a-In-Ga-O (cation ratio In:Ga = 1:1), In atom (bonded to 5 O; 3.30 Å from the defect) at an O vacancy holding two H (charge 0; as two H on metals; the missing O was bonded to 3 Ga; nearest metals Ga at 1.6 Å, Ga at 2.1 Å, Ga at 2.4 Å, In at 3.3 Å and Ga at 3.4 Å) by r2SCAN meta-GGA (remark: such values missed their lab check, which had only other elements; a learned potential made the glass; includes a lasting rearrangement of the glass) → quadrupole coupling C_Q of ¹¹⁵In -172 MHz, field-gradient asymmetry η 0.71
a-In-Zn-O (cation ratio In:Zn = 5:1), In atom (bonded to 5 O at 2.03 to 2.26 Å), defect-free, quenched sample 6 by HSE06 on r²SCAN geometries (remark: such values missed their lab check, which had only other elements; a learned potential made the glass) → quadrupole coupling C_Q of ¹¹⁵In 159 MHz
amorphous mixed oxide of indium, gallium and zinc in the atomic proportions 3:2:1, In atom (bonded to 5 O at 2.10 to 2.17 Å), defect-free, quenched sample 4 by r2SCAN meta-GGA (remark: such values missed their lab check, which had only other elements; a learned potential made the glass) → quadrupole coupling C_Q of ¹¹⁵In 250 MHz, field-gradient asymmetry η 0.41
a-In-Ga-O (cation ratio In:Ga = 2:1), In atom (with a share of the trapped electrons; neighbours O at 2.05, 2.13, 2.14 and 2.35 Å; nearest metal Ga at 3.27 Å; 1.92 Å from the defect) at an O vacancy (charge 0; the missing O was bonded to 2 In and 1 Ga; nearest metals In at 1.9 Å, In at 2.1 Å, Ga at 2.2 Å, In at 3.6 Å and In at 3.6 Å) by HSE06 on r²SCAN geometries (remark: such values missed their lab check, which had only other elements; a learned potential made the glass; it may ionize in a larger cell) → quadrupole coupling C_Q of ¹¹⁵In -113 MHz, field-gradient asymmetry η 0.34
a-In-Zn-O (cation ratio In:Zn = 2:1), In atom (bonded to 6 O; 3.68 Å from the defect) at interstitial H (charge -1; as H on metal; nearest metals Zn at 1.8 Å, In at 1.9 Å, Zn at 2.3 Å, Zn at 2.9 Å and In at 3.5 Å) by LAK on r²SCAN geometries (remark: such values missed their lab check, which had only other elements; a learned potential made the glass; usually not the lowest form at this charge) → quadrupole coupling C_Q of ¹¹⁵In -70 MHz
a-InGaZnO4 (cooling rate 3 K/ps), In atom (bonded to 6 O; 2.71 Å from the defect) at interstitial H (charge -1; as a hydroxyl; nearest metals Zn at 2.5 Å, In at 2.6 Å, In at 2.7 Å, In at 2.7 Å and In at 2.7 Å) by r2SCAN meta-GGA (remark: such values missed their lab check, which had only other elements; a learned potential made the glass; metals trap two of the electrons, and in HSE06 such forms are almost never as stable as charge +1; includes a lasting rearrangement of the glass) → quadrupole coupling C_Q of ¹¹⁵In -233 MHz, field-gradient asymmetry η 0.38
amorphous mixed oxide of indium, gallium and zinc in the atomic proportions 2:1:2, In atom (bonded to 6 O at 2.14 to 2.21 Å), defect-free, quenched sample 6 by r2SCAN meta-GGA (remark: such values missed their lab check, which had only other elements; a learned potential made the glass) → quadrupole coupling C_Q of ¹¹⁵In -104 MHz, field-gradient asymmetry η 0.29
amorphous mixed oxide of indium, gallium and zinc in the atomic proportions 10:1:1, In atom (bonded to 6 O; 3.87 Å from the defect) at an O vacancy with one H 3.6 Å away (charge -1; as H on metal; the missing O was bonded to 3 In and 1 Zn; the metals nearest to the vacant site are In at 1.7 Å, In at 2.0 Å, In at 2.3 Å, In at 3.5 Å and In at 3.9 Å) by HSE06 on r²SCAN geometries (remark: such values missed their lab check, which had only other elements; a learned potential made the glass; it may ionize in a larger cell; metals trap two of the electrons, and in HSE06 such forms are almost never as stable as charge +1) → quadrupole coupling C_Q of ¹¹⁵In -245 MHz
amorphous In-Zn oxide (In:Zn = 1:1), In atom (bonded to 5 O; 2.99 Å from the defect) at an O vacancy with one H 2.2 Å away (charge -1; as H on metal; the missing O was bonded to 2 In and 1 Zn; the metals nearest to the vacant site are Zn at 1.7 Å, In at 1.7 Å, In at 1.9 Å, Zn at 3.1 Å and Zn at 3.5 Å) by LAK on r²SCAN geometries (remark: such values missed their lab check, which had only other elements; a learned potential made the glass; it may ionize in a larger cell; metals trap two of the electrons, and in HSE06 such forms are almost never as stable as charge +1) → quadrupole coupling C_Q of ¹¹⁵In 138 MHz
a-In-Ga-O (cation ratio In:Ga = 1:2), In atom (bonded to 6 O; 3.50 Å from the defect) at interstitial H (charge -1; as H on metal; nearest metals Ga at 1.6 Å, In at 2.5 Å, Ga at 2.7 Å, Ga at 2.8 Å and In at 3.5 Å) by r2SCAN meta-GGA (remark: such values missed their lab check, which had only other elements; a learned potential made the glass; usually not the lowest form at this charge; includes a lasting rearrangement of the glass) → quadrupole coupling C_Q of ¹¹⁵In -133 MHz, field-gradient asymmetry η 0.78
amorphous mixed oxide of indium, gallium and zinc in the atomic proportions 2:3:1, In atom (bonded to 4 O at 2.04 to 2.17 Å), defect-free, quenched sample 3 by r2SCAN meta-GGA (remark: such values missed their lab check, which had only other elements; a learned potential made the glass) → quadrupole coupling C_Q of ¹¹⁵In -355 MHz, field-gradient asymmetry η 0.31
a-In-Zn-O (cation ratio In:Zn = 1:2), In atom (with a share of the trapped electrons; neighbours O at 2.10, 2.15 and 2.34 Å; nearest metal In at 2.91 Å; 3.73 Å from the defect) at interstitial H (charge -1; as a hydroxyl; nearest metals Zn at 2.4 Å, In at 2.5 Å, Zn at 2.6 Å, In at 2.7 Å and Zn at 2.7 Å) by LAK on r²SCAN geometries (remark: such values missed their lab check, which had only other elements; a learned potential made the glass; it may ionize in a larger cell; metals trap two of the electrons, and in HSE06 such forms are almost never as stable as charge +1) → quadrupole coupling C_Q of ¹¹⁵In 317 MHz, field-gradient asymmetry η 0.54